Computed values

HSE06 on r²SCAN geometries run on a-InGaZnO₄ model prepared by cooling at 270 K/ps, In atom (bonded to 4 O; to 5 O without the defect; 3.67 Å from the defect) at an O vacancy (charge +2; the missing O was bonded to 1 In and 2 Ga; nearest metals Ga at 1.6 Å, Ga at 2.1 Å, In at 2.3 Å, In at 3.3 Å and Zn at 3.6 Å) (remark: such values missed their lab check, which had only other elements; a learned potential made the glass; includes a lasting rearrangement of the glass) finished: ¹¹⁵In NMR quadrupolar coupling parameter C_Q = 251 MHz
HSE06 at r²SCAN's lattice run on monoclinic HfO2 (space group P21/c), C on O's site next to In on Hf's site, charge +3, at a 3-fold site of O, C1 symmetry (remark: the structure may be metastable in r2SCAN) finished: interatomic distance d_C–O from the defect C, averaged over 3 adjacent O atoms = 1.412 angstrom
HSE06 run on β-Si₃N₄, Vac_Si defect, charge 0, spin 1, about Cs symmetry, nucleus: Si with 4 N at 1.71 to 1.74 Å, 1.71 Å from the atom with the most spin, mean of 2 alike (remark: the isotropic part lacks core polarization) finished: smallest-magnitude principal value of the ²⁹Si hyperfine tensor = 14.1 MHz, middle principal silicon-29 HFC value by magnitude = 14.9 MHz, silicon-29 hyperfine interaction along the principal axis of strongest coupling = 15.3 MHz
LAK on r²SCAN geometries run on non-crystalline In–Ga–Zn oxide with [In]:[Ga]:[Zn] = 1:1:2, O atom (bonded to 4 Zn; 2.91 Å from the defect) at an O vacancy holding two H (charge +2; as one H on metal and a hydroxyl; the missing O was bonded to 2 In and 2 Zn; nearest metals In at 2.0 Å, Zn at 2.5 Å, In at 2.8 Å, Zn at 3.1 Å and Zn at 3.5 Å) (remark: such values missed their lab check; a learned potential made the glass; the sign means little, as η is near 1) finished: ¹⁷O C_Q = -2.42 MHz
r²SCAN run on amorphous oxide of In and Zn in the atomic ratio 1:1, O atom (bonded to 2 In and 2 Zn; 3.76 Å from the defect) at an O vacancy (charge 0; the missing O was bonded to 1 In and 3 Zn; nearest metals In at 1.5 Å, Zn at 1.7 Å, Zn at 2.4 Å, Zn at 2.4 Å and In at 3.4 Å) (remark: such values missed their lab check; a learned potential made the glass) finished: ¹⁷O C_Q = 3.36 MHz, electric field gradient asymmetry parameter = 0.64
PBEsol on HSE06 geometries run on α-quartz SiO₂, Hᵢ–Ga_Si center, charge +1, spin 1/2, about C1 symmetry, nucleus: Si with 4 O at 1.58 to 1.70 Å, 1.7 Å from the atom with the most spin (remark: HSE06, which gave the structure, may spread the hole too far) finished: Voronoi spin population of the atom = -0.009 electrons
DD-PBE0 on HSE06 geometries run on 4H-SiC, Hᵢ–Cl_C center, 4H polytype, charge -1, spin 1/2, on the hexagonal site of C, about C1 symmetry, nucleus: C with 4 Si at 1.84 to 1.89 Å, 1.84 Å from the atom with the most spin finished: isotropic ¹³C hyperfine coupling constant = 20.9 MHz, ¹³C anisotropic hyperfine parameter b (A∥ = a + 2b) = 2.67 MHz, Voronoi spin population of the atom = 0.032 electrons
transition-state theory with Eckart tunneling on r²SCAN-D4//ωB97X-D3(BJ) run on gas-phase protolysis Rh(CH2CHCHCH2)Cp + HCOOH → Rh(CH2CHCHCH2)(HCOO) + CpH (remark: the same calculation in ωB97M-V missed its lab check on rates) finished: log10 of the bimolecular rate constant in cm³/(molecule·s) at 100 °C (high-pressure limit) = -27.1, log10 of the bimolecular rate constant in cm³/(molecule·s) at 200 °C (high-pressure limit) = -24.5, log10 of the bimolecular rate constant in cm³/(molecule·s) at 300 °C (high-pressure limit) = -22.7, log10 of the bimolecular rate constant in cm³/(molecule·s) at 400 °C (high-pressure limit) = -21.5
r²SCAN+rVV10//PBE0-D3(BJ) run on gas-phase reaction CH3CH(OH)CH2NCH2 → CH2CHCH2NCH2 + H2O (remark: the same calculation in ωB97M-V missed its lab check on main-group barriers) finished: activation enthalpy ΔH‡ at 298 K, one step = 255.1 kJ/mol
HSE06+rVV10 on r²SCAN+rVV10 geometries run on single Ti atom on Se-deficient freestanding monolayer 1T-PtSe₂, one Se atom removed from the top surface (remark: the same calculation in r2SCAN+rVV10 missed its lab check) finished: energy of the transition state for crossing the sheet, with the free atom as zero = -2.96 eV
r²SCAN run on amorphous oxide of In and Zn in the atomic ratio 1:2, O atom (bonded to 1 In and 3 Zn; 3.14 Å from the defect) at interstitial H (charge +1; as a hydroxyl; nearest metals Zn at 2.3 Å, In at 2.6 Å, In at 2.8 Å, In at 2.9 Å and Zn at 3.2 Å) (remark: such values missed their lab check; a learned potential made the glass) finished: ¹⁷O C_Q = 2.55 MHz, electric field gradient asymmetry parameter = 0.71
harmonic transition-state theory on r²SCAN+rVV10//rev-vdW-DF2 run on CH₂OH(a) → CH₂(a) + OH(a), IrAl(110), Al/Ir termination (remark: the same calculation in rev-vdW-DF2 missed its lab check on barriers) finished: lg(k_fwd/s⁻¹) at 200 °C = 8.9, lg(k_fwd/s⁻¹) at 300 °C = 9.7, lg(k_fwd/s⁻¹) at 400 °C = 10.2, log10 of the reverse rate constant in s⁻¹ at 300 °C, per site at unit coverages = 5.3
rev-vdW-DF2 run on surface-bound CH₃OH on IrSi (011) in the b < a < c axis setting, Si-terminated (remark: this method missed its lab check on binding energies) finished: harmonic free energy of adsorption at 10 Pa and 200 °C = 0.24 eV, harmonic free energy of adsorption at 10 Pa and 300 °C = 0.48 eV, harmonic free energy of adsorption at 10 Pa and 400 °C = 0.71 eV
rev-vdW-DF2 run on solid C12H27B (SMILES CC(C)(C)B(C(C)(C)C)C(C)(C)C), molecular crystal, space group P63 (remark: this method missed its lab check on differences between like compounds; this functional's sublimation energies depend on the pseudopotentials) finished: static sublimation energy without vibrational contributions = 78.8 kJ/mol, solid-to-gas enthalpy change at 298 K = 75.7 kJ/mol, rigid-molecule static sublimation energy (in-crystal molecular geometry) = 80.1 kJ/mol, ΔE_intra (crystal conformation → relaxed gas-phase conformation) = -1.3 kJ/mol
r²SCAN with half a core hole run on amorphous Ga2O3, O atom (neighbours Ga at 1.86 Å (which has 5 O), Ga at 1.90 Å (5 O), Ga at 1.91 Å (4 O)), defect-free, quenched sample 1, 1 eV broadening, energy scale calibrated to ZnO's measured peak (remark: not checked against measurements; a learned potential made the glass) finished: O K-edge absorption intensity at the top of peak 1 of 3 (as a cross section) = 1.38 Mb, oxygen K-edge photoabsorption cross section at peak 2 of 3 = 0.87 Mb, O K-edge absorption cross section at the 3rd of 3 peaks = 1.06 Mb
HSE06 on r²SCAN geometries run on GaAs (space group F-43m) doped with C to 1.4×10²¹ cm⁻³ (6.25% substitution of As), periodic neutral impurities, r2SCAN lattice of the undoped host, spin-orbit coupling neglected (remark: not checked against measurements) finished: host-core-aligned shift of the valence band maximum (VBM) with doping = 0.085 eV, Bloch character retained by the valence band edge = 96 %, C contribution to the valence band maximum = 3.4 %, shift of the conduction band minimum on doping, referenced to the host atomic cores = -0.180 eV, spectral weight PKm(k) of the conduction band edge state = 93 %, carbon character of the conduction band edge = 4.6 %
r²SCAN + dilute-defect thermodynamics run on W₅Si₃ (space group I4/mcm, No. 140), Si_W defect, site of multiplicity 16 and site symmetry m.. (remark: not checked against measurements) finished: apparent defect formation energy at 300 °C, stoichiometric composition = 2.40 eV, apparent activation energy of defect formation at 300 °C for a 0.2 at.% Si excess = 1.07 eV, apparent activation energy of defect formation at 300 °C for a 0.2 at.% W excess = 2.90 eV
a collision-limit estimate on PBE0-D3(BJ) run on gas-phase reaction SeH(SH) → SeH + SH (remark: not checked against measurements) finished: log10 of the upper-bound first-order rate constant (s⁻¹) in the high-pressure limit at 200 °C = -10.0, log10 of the upper-bound first-order rate constant (s⁻¹) in the high-pressure limit at 300 °C = -5.4, log10 of the upper-bound first-order rate constant (s⁻¹) in the high-pressure limit at 400 °C = -2.2
r²SCAN+rVV10 run on single Ag adatom on a pseudomorphic Ag overlayer one atomic layer thick on Mo(110) (remark: the clean slab's structure differs between functionals; the added element's arrangement is assumed) finished: shortest adatom–Ag bond length at the saddle point of the hop with the lowest activation energy = 2.66 angstrom, elevation above the unadsorbed surface's outermost atom at the activated state of the easiest hop = 2.17 angstrom, net Bader charge at the saddle point of the lowest-energy hopping path = 0.00 e, magnitude of the adatom's Hirshfeld magnetic moment (spin only) at the easiest hop's transition state = 0.00 μ_B
rev-vdW-DF2 run on scission of surface-bound Ir(CO)₂ into surface-bound Ir(CO) and CO on Ir(211) finished: iridium-carbon distance in the activated complex (bond being broken) = 2.37 angstrom, ν‡ (magnitude of the imaginary frequency, fixed slab) = 175 1/cm, net adsorbate charge at the transition state from Bader analysis = -0.16 e, ΔE_ZPE‡ for the forward reaction = -0.01 eV
PBEsol on r²SCAN geometries run on additional aluminum atom in the amorphous MgSiO₃ matrix, energetically preferred site of each cell, arithmetic mean over cells (remark: not checked against measurements; a learned potential made the glass; a charge between them is left out, as it didn't stay on the guest) finished: charge-state transition level (3+/+) referenced to the VBM = 2.67 eV
LDA run on lanthanum and aluminum co-doped monoclinic HfO₂ (P21/c) on 3.12% and 3.12% of cation sites respectively, with 1.56% of O sites vacant for charge compensation, no applied stress, one SQS realization with cell contents Hf₃₀LaAlO₆₃ finished: mean static dielectric constant at fixed strain = 18.0, lowest principal static dielectric constant at constant strain = 15.1, intermediate principal static κ at fixed strain = 19.0, largest eigenvalue of the static dielectric tensor at fixed strain = 20.0
r²SCAN run on Cu (space group Fm3̄m, No. 225), free-standing (111) slab, 0.62 nm thick,, 3 atomic layers thick, top surface covered by an ordered hydrogen overlayer at 9 atoms nm⁻² (remark: not checked against measurements) finished: [E(slab + n H) − E(slab) − (n/2) E(H₂)]/n without ZPE = -0.27 eV
transition-state theory with Eckart tunneling on CCSD(T)//ωB97X-D3(BJ) run on ligand-exchange channel of the gas-phase HfCl₄ + SiH₃N(CH₃)₂ reaction leading to Hf(N(CH₃)₂)Cl₃ + SiH₃Cl (remark: not checked against measurements; its basis overbinds saddles with such heavy atoms, so the barrier is probably too low) finished: log10 of the bimolecular rate constant in cm³/(molecule·s) at 100 °C (high-pressure limit) = -18.9, log10 of the bimolecular rate constant in cm³/(molecule·s) at 200 °C (high-pressure limit) = -18.1, log10 of the bimolecular rate constant in cm³/(molecule·s) at 300 °C (high-pressure limit) = -17.6, log10 of the bimolecular rate constant in cm³/(molecule·s) at 400 °C (high-pressure limit) = -17.2
rev-vdW-DF2 run on scission of surface-bound CH₃N(C)CH₂C(CH)O into surface-bound CH₃N(C)CH₂CO and CH on Ni(111) (remark: not checked against measurements) finished: ΔE of reaction with adsorbates at infinite separation = -0.01 eV
rev-vdW-DF2//r²SCAN+rVV10 run on hydroxylated monoclinic ZrO₂(1̄11) surface with a bridging OH density of 4.5 nm⁻², reaction O-H* + O-Zr(NMe2)3* → (O)2Zr(NMe2)2* + HNMe2 (later ligand exchange; following O-H* + Zr(NMe2)4 → O-Zr(NMe2)3* + HNMe2; the grafted Zr is bonded to two O of the surface), in-plane supercell area 1.33 nm² (remark: not checked against measurements; other bonds change too) finished: reaction energy including product desorption = 1.33 eV, desorption energy of the gas-phase product = 0.85 eV
r²SCAN+rVV10 run on P21/c-phase Hf₀.₅Zr₀.₅O₂ doped with tungsten (6.25% of cation sites), charge-balanced by cation vacancies (3.12% of cation sites), no applied stress, one SQS realization with cell contents Zr₁₅Hf₁₄W₂O₆₄ finished: Born effective charge Z* of W (average) = 6.69 e, Born effective charge Z* of Hf (average) = 5.22 e, Born effective charge Z* of Zr (average) = 5.30 e, Born effective charge Z* of O (average) = -2.59 e
HSE06 run on F on O's site in amorphous In-Ga oxide (In:Ga = 1:2), at an O site originally bonded to Ga at 1.82 Å, In at 2.10 Å, In at 2.21 Å, Fermi level at the conduction band minimum, against ½F2 and ½O2 (remark: a learned potential made the glass; not checked against measurements; one site in one model) finished: formation energy at charge +1 = -0.84 eV
transition-state theory on rev-vdW-DF2//r²SCAN+rVV10 run on W (110), bare, reaction Hf(NMe2)4 → C8H23HfN4* + H* (by C-H scission; Hf(NMe2)4 = tetrakis(dimethylamido)hafnium) at a full inhibitor layer of methanethiol (bound by MeSH → CH3S* + ½ H2; 8.1 per nm²), 10 Pa gas pressure, 1.48 nm² cell (remark: not checked against measurements; a product has no bond to the surface, and might desorb; with estimated vibrations) finished: log₁₀ of the net reaction rate per surface site (s⁻¹) at 150 °C, side reactions ignored = -39.7, log₁₀ of the net reaction rate per surface site (s⁻¹) at 250 °C, side reactions ignored = -33.4, log₁₀ of the net reaction rate per surface site (s⁻¹) at 350 °C, side reactions ignored = -29.1
B2GP-PLYP-D3(BJ)//ωB97X-D3(BJ) run on gas-phase negative ion formation via e⁻ + RhHCl → RhCl⁻ + H (remark: not checked against measurements) finished: thermodynamic threshold energy at 0 K = 1.04 eV
CCSD(T)//ωB97X-D3(BJ) run on the gas-phase dissociation IrMeCl3 → IrCl3 + CH3 (remark: not checked against measurements) finished: bond cleavage energy at 0 K = 2.26 eV
HSE06 run on oxygen vacancy (V_O) in amorphous indium gallium zinc oxide with In:Ga:Zn = 1:1:4, averaged over sites (remark: a learned potential made the glass; not checked against measurements) finished: lowest single-step vacancy migration energy, charge state +2 = 0.63 eV